Computed values

solid Ni(C9H21Si2)2 (C9H21Si2 has SMILES C[Si](C)(C)C=C[CH-][Si](C)(C)C), molecular crystal, space group P21/c, 4 formula units per primitive cell, an ordered model of a disordered crystal | rev-vdW-DF2 | density: 1.122 g/cm³ | lattice constant along the unique axis: 10.137 Å
protolysis of cyclopentadienyl(nitrosyl)nickel by N2H4 in the gas phase, giving Ni(NH2NH)(NO) and cyclopentadiene | ωB97X-D3(BJ) (remark: spin-contaminated) | activation entropy at 298 K and 1 bar (from separated reactants, singlet path): -136.2 J/(mol K) | zero-point contribution to the activation enthalpy (from separated reactants, singlet path): -12.1 kJ/mol
4H-SiC, B_C–Cl_C center, 4H polytype, charge -1, spin 1/2, on the hexagonal site of C and the quasi-cubic site of C, about C1 symmetry, nucleus: Si with 4 C at 1.89 to 1.90 Å and 1 Si at 2.64 Å, 2.64 Å from the atom with the most spin | r2SCAN on HSE06 geometries | net spin on the atom (in its Voronoi cell): 0.057 electrons
amorphous InGaZnO4 of low density (4.75 g/cm³), O atom (neighbours Ga at 1.84 Å (which has 4 O), Zn at 1.94 Å (4 O), In at 2.12 Å (5 O)), defect-free, quenched sample 8, 1 eV broadening, energy scale calibrated to ZnO's measured peak | r2SCAN with a full core hole (remark: not checked against measurements; a learned potential made the glass) | peak cross-section of the O K-edge absorption (1st of 2 peaks): 0.82 Mb | peak cross-section of the O K-edge absorption (2nd of 2 peaks): 0.92 Mb
amorphous Ga-Zn oxide (Ga:Zn = 5:1), Ga atom (bonded to 4 O; 3.59 Å from the defect) at interstitial H (charge -1; as H on metal; nearest metals Ga at 1.5 Å, Zn at 2.2 Å, Ga at 2.7 Å, Ga at 3.0 Å and Ga at 3.3 Å) | LAK on r2SCAN geometries (remark: such values missed their lab check; a learned potential made the glass; usually not the lowest form at this charge; includes a lasting rearrangement of the glass) | quadrupole coupling C_Q of ⁷¹Ga: -19.6 MHz
short-circuited Ir(111)/wurtzite Ga0.67Sc0.33N(0001)/Ir(111) capacitor, 8 cation planes thick, ordered alloy with zigzag chains of the rarer cation, fcc Ir strained to fit the film, abrupt single-domain model | PBEsol on r2SCAN+rVV10 geometries (remark: the same calculation in r2SCAN+rVV10 missed its lab check; includes any change in the interface's bonding) | change in the electron barrier on polarization switching (pointing away from the electrode minus toward it): -0.47 eV
bare Mo(110) surface, N atom (bonded to 2 C and Ta, and to Mo of the surface; one of 2 alike) of intact adsorbed Ta(NtBu)(NEt2)3, coverage 0.65 per nm² | r2SCAN ΔSCF on r2SCAN+rVV10 geometries (remark: its lab check passed, but had no case like this) | core-level N 1s binding energy (from the Fermi level, calibrated to one measured line): 398.21 eV
anatase TiO2 (I41/amd, No. 141), N_O–Y_Ti center, charge -1, spin 1/2, about C2v symmetry, nucleus: O with 3 Ti at 1.92 to 1.99 Å, 2.7 Å from the atom with the most spin, mean of 4 alike | HSE (remark: this charge is never the stable one) | principal ¹⁷O hyperfine value (smallest in size): -6.06 MHz | principal ¹⁷O hyperfine value (middle in size): -6.22 MHz | principal ¹⁷O hyperfine value (largest in size): -25.5 MHz | core-polarization part of the isotropic ¹⁷O hyperfine coupling: 5.31 MHz
Si substituting for C close to the interface between SiO2 and 4H-SiC(1-100), 1.0 Å into the 4H-SiC from interface 2, at a site bonded to 4 Si | r²SCAN (remark: one site in one model; shallow levels aren't counted) | stable charge with the Fermi level at the VBM of 4H-SiC: 1 e | stable charge with the Fermi level at the CBM of 4H-SiC: 0.00 e
cubic diamond (C), N_i, charge 0, C2v symmetry, local vibrational mode: the 2nd highest of 2 | r²SCAN | share of the mode's kinetic energy (on the defect's N): 0.51 | share of the mode's kinetic energy (on a C 1.38 Å from the defect's N): 0.25 | share of the mode's kinetic energy (on a C 1.39 Å from the defect's N): 0.20 | angle of the motion from a ⟨110⟩ direction (for the defect's N): 1 degrees
the gas-phase reaction CH3CH2NH2 → C2H4 + NH3 | ωB97M(2)//PBE0-D3(BJ) (remark: the same calculation in ωB97M-V missed its lab check on main-group barriers) | activation enthalpy at 298 K (one step): 283.6 kJ/mol
Co atom dissolved interstitially in amorphous La2Hf2O7, charge +2, mean over cells | DD-PBE0 on r2SCAN geometries (remark: not checked against measurements; a learned potential made the glass) | barrier to migrate 10 Å from its lowest site: 2.13 eV
aqueous Si–N cleavage of the SiF3-NHSiF3 cluster model of SiN_x with water as the reactant and H3PO4 as the promoter, 3 further explicit waters, etchant at 1 mol/L, associative path | ωB97M-V/C-PCM//B3LYP-D4 (remark: this method missed its lab check; the change with temperature is unreliable; ωB97M-V's Si-N barriers are far below those from measured etch rates) | log10 of the Eyring rate per bond in s⁻¹ (80 °C, 1 mol/L of etchant): 4.1 | log10 of the Eyring rate per bond in s⁻¹ (160 °C, 1 mol/L of etchant): 3.5
amorphous In2O3, In atom (bonded to 6 O; 2.83 Å from the defect) at interstitial H (charge -1; as a hydroxyl; nearest metals In at 2.6 Å, In at 2.7 Å, In at 2.8 Å, In at 2.8 Å and In at 2.9 Å) | r²SCAN (remark: such values missed their lab check, which had only other elements; a learned potential made the glass; metals trap two of the electrons, and in HSE06 such forms are almost never as stable as charge +1; includes a lasting rearrangement of the glass) | quadrupole coupling C_Q of ¹¹⁵In: -280 MHz | field-gradient asymmetry η: 0.42
TaHCl4 + H2 → TaH2Cl3 + HCl (gas-phase protonolysis) | PBE0-D3(BJ)//ωB97X-D3(BJ) (remark: the same calculation in ωB97M-V missed its lab check on activation energies; the saddle lies below the separated products) | activation enthalpy at 298 K (from separated reactants, singlet path): 126.6 kJ/mol
COOH adsorbed on Ru(10-15) with a precoverage of 8.9 CO nm⁻², 1.35 nm² cell | optB88-vdW//rev-vdW-DF2 (remark: the same calculation in rev-vdW-DF2 missed its lab check on clean surfaces; the layer rearranges into a higher form than its reference, and a lower one may exist; the search may have missed a lower arrangement of the layer) | formation energy (against H2O(g), CH4(g) and H2(g)): 1.27 eV | change in adsorption energy from the clean surface (positive if weaker): 0.57 eV
lone W adatom on an Zr-doped W(110) surface (1/4 of top-layer sites substituted) | r2SCAN+rVV10 (remark: the added element's arrangement is assumed) | distance to the nearest W atom (at its lowest site): 2.48 Å | height above the clean surface's outermost atom (at its lowest site): 1.50 Å | Bader charge (at its lowest site): -0.40 e | magnitude of its Hirshfeld spin moment (at its lowest site): 0.00 μB
AlN in the amorphous state, reaction Al-N + CH3OH → Al-OCH3 + H-N of one molecule with one Al-N bond, at one 1.83 Å bond picked for a low product, with the attacked Al bonded to 4 N, and the leaving N to 3 Al at angles of 116° and 136° to the bond | PBE0-D3(BJ) on r2SCAN+rVV10 geometries (remark: a learned potential made the glass; the molecule falls apart with no barrier) | calculated gap of the cell at Γ (in the product): 4.33 eV
a-HfO2 with each replaced O exchanged for 2 F, 2.5 per nm², starting from the bare surface, recoil ejection of HfF from the surface, kick along the outward normal to the group HfF as a whole, which has 2 Hf-O and 2 Hf-F bonds to the surface and whose Hf lies 1.83 Å below the highest atom, 1.19 nm² cell at 0 K, one trajectory after a recoil of 17.18 eV, the departing fragment being the kicked atoms with any ligands that hung on them, less any that have broken away | r2SCAN molecular dynamics (remark: a learned potential made the glass) | rise of the departing fragment (at 14.13 fs): 0.57 Å | rise of the departing fragment (at 28.4 fs): 1.07 Å | rise of the departing fragment (at 44.56 fs): 1.54 Å | rise of the departing fragment (at 66.74 fs): 2.02 Å | rise of the departing fragment (at 92.2 fs): 2.51 Å | rise of the departing fragment (at 120.94 fs): 3.05 Å
a-InGaZnO (In:Ga:Zn = 5:1:3), O atom (bonded to 1 In, 2 Ga and 1 Zn at 1.90 to 2.25 Å), defect-free, quenched sample 6 | r²SCAN (remark: such values missed their lab check; a learned potential made the glass) | quadrupole coupling C_Q of ¹⁷O: 1.61 MHz | field-gradient asymmetry η: 0.43
In-Zn-O in the amorphous phase (In:Zn at. ratio 1:1), O atom (neighbours Zn at 1.96 Å (which has 4 O), Zn at 1.98 Å (4 O), In at 2.09 Å (5 O), In at 2.28 Å (6 O)), defect-free, quenched sample 7, 1 eV broadening, energy scale calibrated to ZnO's measured peak | r2SCAN with half a core hole (remark: not checked against measurements; a learned potential made the glass) | peak cross-section of the O K-edge absorption (1st of 2 peaks): 0.86 Mb | peak cross-section of the O K-edge absorption (2nd of 2 peaks): 1.12 Mb
the reaction Ir(EtCp)(chd)* → Ir(chd)* + (EtCp)* on Ir(211) precovered with 7.7 O per nm², 1.82 nm² cell, chd: 1,3-cyclohexadiene | rev-vdW-DF2 (remark: this method missed its lab check on clean surfaces' barriers; the barrier may be too high, as the path starts above the reactants' lowest state) | energy of the transition state relative to the gas-phase reactant: -1.59 eV | energy of the transition state less that on the clean surface, both relative to the gas: 3.27 eV
gas-phase ion-pair formation e⁻ + CrO2H(NMe2) → CrO2(NMe2)⁺ + H⁻ + e⁻ | PBE0-D3(BJ)//ωB97X-D3(BJ) (remark: not checked against measurements; the double hybrid and the other functionals disagree) | thermochemical threshold energy at 0 K: 10.35 eV
amorphous In-Ga-Zn oxide (In:Ga:Zn = 2:1:3), Ga atom (bonded to 4 O; to 5 O without the defect; 2.28 Å from the defect) at an O vacancy (charge +2; the missing O was bonded to 1 In, 1 Ga and 2 Zn; nearest metals Zn at 2.2 Å, Ga at 2.3 Å, Zn at 2.4 Å, In at 2.6 Å and Zn at 3.4 Å) | r²SCAN (remark: not checked against measurements; a learned potential made the glass; without the cell's charged background, about 0.2 eV higher per unit of positive charge; with the core hole its sign may differ) | initial-state Ga 1s binding-energy shift (relative to its element's mean in the defect-free film): 0.30 eV | initial-state Ga 1s binding-energy shift (relative to the same atom without the defect): 0.41 eV
a bilayer of GaSe-type GaInS2 (S-In-Ga-S from the bottom) on SnSe2 midway between AbC AccA and AbC BaaB stacking, sites lettered from the bottom, anions in capitals, strained to a common lattice | LDA (remark: not checked against measurements) | energy relative to AbC AccA stacking: 18.85 meV per unit cell | interlayer spacing between the facing atomic planes: 3.038 Å | electrostatic potential step (vacuum above minus below): 299.9 mV
clean nickel (111) surface, ordered monolayer of the carboxylic acid C7HF5O2 (R-COOH → RCOO* + ½ H2, R = pentafluorophenyl), 3.85 molecules per nm², 2 per cell | optB88-vdW on rev-vdW-DF2 geometries (remark: not checked against measurements; noisy by about 0.05 eV) | work function of the uncoated surface: 5.38 eV
V_O+N near the SiO2-on-Si(001) interface (model 3), 0.3 Å into the Si from interface 1 | HISS (remark: one site in one model; includes a wider rearrangement of the stack; its depth differs with its charge; not checked against measurements) | passivation reaction energy (negative if exothermic) exchanging atoms with N2 molecules (Fermi level at mid-gap of Si): -1.04 eV | passivation reaction energy (negative if exothermic) from NH3, releasing 3/2 H2 (Fermi level at mid-gap of Si): 0.18 eV
gaseous CClBr3, name: tribromochloromethane | binary-encounter-Bethe (BEB) theory on Hartree-Fock orbitals with an ωB97M-V threshold (remark: this method missed its lab check) | peak total electron-impact ionization cross section: 15.9 Å²
Si, S_Si–Zn_Si center, charge +1, spin 1/2, about Cs symmetry, nucleus: Si with 4 Si at 2.36 to 2.37 Å, 3.83 Å from the atom with the most spin, mean of 2 alike | r2SCAN on HSE06 geometries (remark: probably depends on the cell's size; the isotropic part lacks core polarization) | isotropic ²⁹Si hyperfine coupling a: -10.3 MHz | axial ²⁹Si hyperfine coupling b (A∥ = a + 2b): -3.91 MHz
NiCp(NO) adsorbed on Al-terminated Ni2Al3(10-11) | detailed balance with unit sticking on r2SCAN+rVV10//rev-vdW-DF2 (remark: the same calculation in rev-vdW-DF2 missed its lab check on binding energies; some starts fell apart, so it may be short-lived) | log10 of the desorption rate constant in s⁻¹ (200 °C): -20.9 | log10 of the desorption rate constant in s⁻¹ (300 °C): -14.2 | log10 of the desorption rate constant in s⁻¹ (400 °C): -9.6
tetragonal (P42/nmc) phase of ZrO2 doped with Tm on 6.25% of cation sites, with 1.56% of the O sites vacant for charge compensation, stress-free, one quasi-random Zr30Tm2O63 cell | LDA (remark: the same calculation in r2SCAN+rVV10 missed its lab check) | energy relative to the polar Pca21 phase: -21.1 meV per formula unit
interstitial B in a stack of amorphous Al2O3 between Ru(0001) electrodes, 1.5 Å from the electrode's outer plane at interface 1, 10.5×10¹³ per cm² | r²SCAN (remark: one site in one model; only its sign was checked against measurements) | shift of the electron barrier (positive if the effective work function rises): 0.01 eV